First-principles data

| Formula | Symmetry | Method | Energy relative to the P21/c phase [meV per atom] |
|---|---|---|---|
| polar orthorhombic hafnium(IV) oxide | Pca21, #29 | PW91 | 27.12 |